Calculated properties

At the rev-vdW-DF2 level, the surface reaction HCOOH(ads) + O(ads) → HCOO(ads) + OH(ads) on Mo(321) (remark: this method missed its lab check) shows a barrier height from the separately adsorbed reactants of 0.16 eV. At the r²SCAN+rVV10//rev-vdW-DF2 level, the reaction Ru(EtCp)(dmpd)* + H* → Ru(dmpd)* + EtCpH* on Ru(0001) (EtCpH: 1-ethylcyclopentadiene, dmpd: 2,4-dimethylpentadienyl) (remark: the same calculation in rev-vdW-DF2 missed its lab check; an adsorbed state has a lower form, perhaps behind a barrier; the path may rise further; only an estimate, as no saddle converged) shows a barrier height from the separately adsorbed reactants of 0.98 eV. At the r²SCAN+rVV10//rev-vdW-DF2 level, the reaction Rh(C2H4)2(acac)* + O* → Rh(C2H4)2* + CH3C(O)2CHC(CH3)O* on Rh(211) (acac: acetylacetonate) (remark: the same calculation in rev-vdW-DF2 missed its lab check; only an estimate, as no saddle converged; the slab's lower magnetic state isn't used) shows a barrier height from the separately adsorbed reactants of 0.45 eV. At the rev-vdW-DF2 level, the elementary step W(CH3)6(ads) + H(ads) → W(CH3)5(ads) + CH4(ads) on tetragonal WSi2(112) with Si termination (remark: this method missed its lab check) shows a barrier height from the separately adsorbed reactants of 0.93 eV. According to RPBE//rev-vdW-DF2, the elementary step Ti(CH3)F3* + H* ⟶ TiF3* + CH4* on Al-terminated γ-phase TiAl(110) (remark: a much lower path may exist) has a barrier height from the separately adsorbed reactants of 1.18 eV. According to r²SCAN+rVV10//rev-vdW-DF2, the reaction Ta(N(CH3)2)2* + H* → Ta(N(CH3)2)* + HN(CH3)2* on N-terminated ε-TaN(10-11) (remark: the same calculation in rev-vdW-DF2 missed its lab check; the saddle is only one stage's, and another may be higher; DFT didn't follow the whole path) has a barrier height from the separately adsorbed reactants of 2.25 eV. At the RPBE//rev-vdW-DF2 level, the surface reaction RuCl2(CO)3(ads) + SiCl3(ads) → RuCl(CO)3(ads) + SiCl4(ads) on the Ru/Si-terminated (110) surface of CsCl-type RuSi (remark: only an estimate, as no saddle converged; further bonds break past the saddle) shows a barrier height from the separately adsorbed reactants of 0.62 eV. According to RPBE//rev-vdW-DF2, the formation of Al(N(CH3)2)2I* and Cu* from Al(N(CH3)2)2* and CuI* on the Al-terminated (001) facet of θ-phase CuAl2 has a barrier height from the separately adsorbed reactants of 0.68 eV. According to rev-vdW-DF2, the surface reaction CH3C(CH)N(ads) + O(ads) → CH3C(C)N(ads) + OH(ads) on Co(0001) (remark: this method missed its lab check) has a barrier height from the separately adsorbed reactants of 1.20 eV. According to RPBE//rev-vdW-DF2, the reaction Ti(N(CH3)2)3(Cp)* + H* → Ti(N(CH3)2)2(Cp)* + HN(CH3)2* on Si-terminated C54-TiSi2(111) (remark: the saddle is only one stage's, and another may be higher; DFT didn't follow the whole path) has a barrier height from the separately adsorbed reactants of 0.56 eV. According to rev-vdW-DF2, the surface reaction C2H5(ads) + O(ads) → C2H4(ads) + OH(ads) on Ir(111) (remark: this method missed its lab check) has a barrier height from the separately adsorbed reactants of 1.17 eV. According to optB88-vdW//rev-vdW-DF2, the reaction AlH(CH3)2Cl* + RuCl3* → Al(CH3)2Cl* + RuHCl3* on Al-terminated RuAl(100) (remark: the same calculation in rev-vdW-DF2 missed its lab check; a bond is so stretched that an adsorbate may be little more than its pieces; the barrier may be far too high, as the path may not begin at the reactant's lowest pose) has a barrier height from the separately adsorbed reactants of 0.86 eV. According to optB88-vdW//rev-vdW-DF2, the AlH(CH3)2I + ScI2 → Al(CH3)2I + ScHI2 reaction with all species adsorbed on Al/Sc-terminated Al3Sc(111) (remark: the same calculation in rev-vdW-DF2 missed its lab check; the barrier may be too low, as DFT didn't follow the whole path; a lower minimum lies just before the saddle; the top lies below the separated reactants or products) has a barrier height from the separately adsorbed reactants of -0.10 eV. At the RPBE//rev-vdW-DF2 level, the reaction CH2C* + O* → CHC* + OH* on W(110) (remark: a lower path, on which other bonds change too, may exist) shows a barrier height from the separately adsorbed reactants of 1.54 eV. At the RPBE//rev-vdW-DF2 level, the reaction Ti(N(CH3)2)2Cl2* + Al(N(CH3)2)2* → Al(N(CH3)2)2Cl* + Ti(N(CH3)2)2Cl* on Al-terminated Al3Ti(110) shows a barrier height from the separately adsorbed reactants of 1.09 eV. According to rev-vdW-DF2, the reaction NH2* + NH* → NH3* + N* on Hf/N-terminated HfN(100) (remark: this method missed its lab check; the program warned about an electronic state; the top lies below the separated reactants or products) has a barrier height from the separately adsorbed reactants of 1.13 eV.